{"compound": "RbKAuAs", "space_group": "Ama2", "method": "HSE06 hybrid DFT", "calculated smallest direct gap [eV]": 1.591}
{"compound": "GaAl2AsSb2", "space_group": "Cm", "method": "HSEsol", "calculated smallest direct gap [eV]": 1.547}
{"compound": "Cd5SSeTe3(0 1 0) surface", "space_group": "Cm", "system": "8.9 Å thick film", "method": "HSE06 hybrid DFT", "calculated smallest direct gap [eV]": 2.262}
{"compound": "SrAuAs(11-20) surface", "space_group": "P-6m2", "system": "8.9 Å thick film", "method": "HSE06 hybrid DFT", "calculated smallest direct gap [eV]": 0.775}
{"compound": "Nb4SnSe8(0 0 1) surface", "space_group": "F-43m", "system": "10.5 Å thick film", "method": "HSE06 hybrid DFT", "calculated smallest direct gap [eV]": 0.670}
{"compound": "In2AlAs2Sb", "space_group": "I-4m2", "method": "HISS+SOC", "calculated smallest direct gap [eV]": 0.876}
{"compound": "NaP", "system": "film, in (001) orientation,, thickness: approx. 10 Å", "method": "vdW-DF", "calculated smallest direct gap [eV]": 1.265}
{"compound": "BaWO4", "space_group": "P21/m", "method": "HSE06 hybrid DFT", "calculated smallest direct gap [eV]": 3.845}
{"compound": "BeZnTe2(0 1 0) surface", "space_group": "Cm", "system": "10.3 Å thick film", "method": "HSE06 hybrid DFT", "calculated smallest direct gap [eV]": 2.979}
{"compound": "HfZrS2Se2", "space_group": "C2/m", "system": "two-dimensional crystal, 3L", "method": "HSE06+D3(BJ)", "calculated smallest direct gap [eV]": 1.485, "hole mass (harmonic mean over directions) [m_e]": 0.230}
{"compound": "BaSrBiAt", "space_group": "R3m", "system": "(11-20) surface, 10.0 Å film", "method": "r2SCAN meta-GGA", "calculated smallest direct gap [eV]": 1.056}
{"compound": "TlCuS", "space_group": "P4/nmm", "method": "MVS", "calculated smallest direct gap [eV]": 1.208}